Crystal	Symmetry	System	Theory	Result
Co5Cu	P2/m	-1.5% biaxial strain in the (010) plane	DFT (PBEsol)	magnetic moment 1.31 μB/atom
MgBeSi2P4	I-4	-	PBEsol0	computed smallest direct gap 2.493 eV